- Sr1 Te5 Zn4 (P2_13, #198): r2SCAN+rVV10 ρ 5.61 g/cm3, E_hull (compound itself excluded from the hull) 72 meV per atom, crystal binding energy relative to isolated atoms 2.88 eV atom⁻¹
- Bi2 K3 Sb1 Se6 (C2/m, #12): r2SCAN+rVV10 ρ 5.28 g/cm3, E_hull (compound itself excluded from the hull) 9 meV per atom, crystal binding energy relative to isolated atoms 3.11 eV atom⁻¹
- OsSbP (P21/c): r2SCAN+rVV10 ρ 10.60 g/cm3, E_hull (compound itself excluded from the hull) 76 meV per atom, crystal binding energy relative to isolated atoms 5.19 eV atom⁻¹
- Cs5 Ga30 La2 Th10 (P6/mmm, #191): r2SCAN+rVV10 ρ 6.65 g/cm3, E_hull (compound itself excluded from the hull) 65 meV per atom, crystal binding energy relative to isolated atoms 4.12 eV atom⁻¹, electronic DOS g(E_F) 0.32 per eV per atom